Calculated properties

crystal	system	method	remark	result
β-Si3N4(0001) surface with OH and NH densities of 6.0 and 6.0 nm⁻², respectively	reaction Ru(dmbd)(CO)3 → Ru(dmbd)(CO)2* + CO (Ru(dmbd)(CO)3 = tricarbonyl(2,3-dimethylbutadiene)ruthenium), supercell area 1.50 nm², p_gas = 10 Pa	transition-state theory on HSE06-D3(BJ)//r2SCAN+rVV10	r2SCAN+rVV10 missed its lab check on sticking probabilities; the slab has a lower form; with estimated vibrations	log10 of net reaction events per site per second at 150 °C, disregarding competing reactions -12.4; log10 of net reaction events per site per second at 250 °C, disregarding competing reactions -10.3; log10 of net reaction events per site per second at 350 °C, disregarding competing reactions -8.8; log10 of net reaction events per site per second at 450 °C, disregarding competing reactions -7.7
clean Cu(111)	reaction acetone → C3H5O* + H* (by C-H scission), supercell area 0.88 nm², p_gas = 10 Pa	transition-state theory on optB88-vdW//r2SCAN+rVV10	r2SCAN+rVV10 missed its lab check on sticking probabilities; assumes that the H is carried off	log10 of net reaction events per site per second at 150 °C, disregarding competing reactions -5.5; log10 of net reaction events per site per second at 250 °C, disregarding competing reactions -4.4; log10 of net reaction events per site per second at 350 °C, disregarding competing reactions -3.7; log10 of net reaction events per site per second at 450 °C, disregarding competing reactions -3.1
a-Al2O3 slab with 7.2 surface OH per nm²	reaction O-H* + HfCp2Me2 → O-Hf(C5H5)2Me* + CH4 (HfCp2Me2 = bis(cyclopentadienyl)dimethylhafnium), supercell area 1.11 nm², p_gas = 10 Pa	transition-state theory on r2SCAN+rVV10	this method missed its lab check on sticking probabilities; includes a surface proton's move; one patch of a glass that a learned potential made; the slab has a lower form	log10 of net reaction events per site per second at 150 °C, disregarding competing reactions 4.1; log10 of net reaction events per site per second at 250 °C, disregarding competing reactions 3.8; log10 of net reaction events per site per second at 350 °C, disregarding competing reactions 3.0; log10 of net reaction events per site per second at 450 °C, disregarding competing reactions 2.2
clean Mo(110)	reaction MoCl5 → MoCl4* + Cl* at a full inhibitor layer of imidazole (bound by imidazole → C3H3N2* + ½ H2; 5.9 per nm²), supercell area 1.54 nm², p_gas = 10 Pa	transition-state theory on r2SCAN+rVV10	not checked against measurements; each molecule is taken to wait as the bound ion; the adsorbed precursor is ionized, so this holds only at about one per cell; the product can fall back, so it assumes a further step that takes 1 s; with estimated vibrations	log10 of net reaction events per site per second at 250 °C, disregarding competing reactions -5.2; log10 of net reaction events per site per second at 400 °C, disregarding competing reactions -2.9; log10 of net reaction events per site per second at 550 °C, disregarding competing reactions -2.6
clean TiN (100) facet	reaction pyrrole → C4H4N* + H* (by C-H scission, on the surface's metal atoms), supercell area 1.16 nm², p_gas = 10 Pa	transition-state theory on rev-vdW-DF2//r2SCAN+rVV10	this method missed its lab check on sticking probabilities; assumes that the H is carried off; with estimated vibrations	log10 of net reaction events per site per second at 150 °C, disregarding competing reactions -10.8; log10 of net reaction events per site per second at 250 °C, disregarding competing reactions -8.6; log10 of net reaction events per site per second at 350 °C, disregarding competing reactions -7.1; log10 of net reaction events per site per second at 450 °C, disregarding competing reactions -5.9
a-SiO2 slab with 4.1 surface OH per nm²	reaction acetone → C3H6O* (in which the surface's O-Si bond parts), supercell area 1.45 nm², p_gas = 10 Pa	transition-state theory on r2SCAN+rVV10	this method missed its lab check on sticking probabilities; one patch of a glass that a learned potential made; the slab has a lower form; with estimated vibrations	log10 of net reaction events per site per second at 150 °C, disregarding competing reactions -12.8; log10 of net reaction events per site per second at 250 °C, disregarding competing reactions -10.6; log10 of net reaction events per site per second at 350 °C, disregarding competing reactions -9.2; log10 of net reaction events per site per second at 450 °C, disregarding competing reactions -8.2
clean Ru(0001)	reaction HfCl4 → HfCl4* (between the inhibitors) at a full inhibitor layer of butanal (bound by butanal → C4H7O* + ½ H2; 3.8 per nm²), supercell area 1.57 nm², p_gas = 10 Pa	transition-state theory on r2SCAN+rVV10	not checked against measurements; from a constrained structure, not a true saddle; the inhibitors move aside, over an unknown barrier; the top may be a constrained point on the way into the layer; with estimated vibrations	log10 of net reaction events per site per second at 150 °C, disregarding competing reactions 1.5; log10 of net reaction events per site per second at 250 °C, disregarding competing reactions 1.1; log10 of net reaction events per site per second at 350 °C, disregarding competing reactions 0.9
amorphous HfO2 with 6.7 OH per nm²	reaction [C4H9O3P]H* + MoO2Cl2 → [C4H9O3P]MoO2Cl* + HCl at a full inhibitor layer of butylphosphonic acid (bound by BuPO3H2 + OH* → PC4H10O3* + H2O; 3.3 per nm²), 1.19 nm² cell, gas at 10 Pa	transition-state theory on r2SCAN+rVV10	not checked against measurements; an unconfirmed saddle; one patch of a glass that a learned potential made; the separated products may be too high; with estimated vibrations	log10 of net reaction events per site per second at 250 °C, disregarding competing reactions -0.8; log10 of net reaction events per site per second at 400 °C, disregarding competing reactions -0.8; log10 of net reaction events per site per second at 550 °C, disregarding competing reactions -0.7
clean W(110)	reaction Hf(NEtMe)4 → Hf(NEtMe)3* + NEtMe* (Hf(NEtMe)4 = tetrakis(ethylmethylamido)hafnium), supercell area 1.13 nm², p_gas = 10 Pa	transition-state theory on rev-vdW-DF2//r2SCAN+rVV10	this method missed its lab check on sticking probabilities; crowded by its periodic images; the product can fall back, so it assumes a further step that takes 1 s; with estimated vibrations	log10 of net reaction events per site per second at 150 °C, disregarding competing reactions 2.3; log10 of net reaction events per site per second at 250 °C, disregarding competing reactions 1.8; log10 of net reaction events per site per second at 350 °C, disregarding competing reactions 1.5; log10 of net reaction events per site per second at 450 °C, disregarding competing reactions 1.2
2×1-reconstructed Si(100) with both atoms of each dimer terminated by one H apiece	reaction Si-H* + Ru(EtCp)(dmpd) → Si-Ru(EtCp)* + Hdmpd (Ru(EtCp)(dmpd) = (2,4-dimethylpentadienyl)(ethylcyclopentadienyl)ruthenium), supercell area 1.18 nm², p_gas = 10 Pa	transition-state theory on HSE06-D3(BJ)//r2SCAN+rVV10	r2SCAN+rVV10 missed its lab check on sticking probabilities; crowded by its periodic images	log10 of net reaction events per site per second at 150 °C, disregarding competing reactions -11.9; log10 of net reaction events per site per second at 250 °C, disregarding competing reactions -9.7; log10 of net reaction events per site per second at 350 °C, disregarding competing reactions -8.2; log10 of net reaction events per site per second at 450 °C, disregarding competing reactions -7.1
hydroxylated monoclinic ZrO2(-111) facet bearing 4.5 bridging OH groups per square nanometer	reaction [C5H13O2Si]* + HfCl4 → Cl* + [C5H13O2Si]HfCl3* at a full inhibitor layer of trimethoxy(propyl)silane (bound by Si(nPr)(OMe)3 + H* → SiC5H13O2* + CH4O; 2.3 per nm²), supercell area 1.33 nm², p_gas = 10 Pa	transition-state theory on HSE06-D3(BJ)//r2SCAN+rVV10	not checked against measurements; from a constrained structure, not a true saddle; in the adsorbed product the ligand only bridges to the surface; other bonds change too; the constraint may raise the top; the product can fall back, so it assumes a further step that takes 1 s; with estimated vibrations	log10 of net reaction events per site per second at 150 °C, disregarding competing reactions -8.2; log10 of net reaction events per site per second at 250 °C, disregarding competing reactions -9.4; log10 of net reaction events per site per second at 350 °C, disregarding competing reactions -10.1